Simulation summary

SSeZn2 [P3m1], +1.5% uniaxial strain along [11-20], other dimensions held by Stillinger-Weber (force field) -> lowest optical phonon at the zone centre (negative if imaginary) 97.72 cm⁻¹
N5Nb3Ta2 [P-6m2], -2.25% biaxial strain in the (0001) plane by r2SCAN -> lowest optical phonon at the zone centre (negative if imaginary) 96.05 cm⁻¹
WTeSe, sheet by PBEsol -> lowest optical phonon at the zone centre (negative if imaginary) 140.3 cm⁻¹
wurtzite tin carbide, -0.75% biaxial strain in the (0001) plane by PBE -> lowest optical phonon at the zone centre (negative if imaginary) 96.65 cm⁻¹
niobium phosphide [I41md] by PBEsol -> lowest optical phonon at the zone centre (negative if imaginary) 187.1 cm⁻¹
MgIr2O4 [Fd-3m] by PET-OMAD-S (machine-learned potential) -> lowest optical phonon at the zone centre (negative if imaginary) 122.2 cm⁻¹
TaWCo6 [P4/mmm] by SevenNet-0 (machine-learned potential) -> lowest optical phonon at the zone centre (negative if imaginary) 83.40 cm⁻¹
marcasite-type iron diphosphide [Pnnm] by r2SCAN -> lowest optical phonon at the zone centre (negative if imaginary) 222.4 cm⁻¹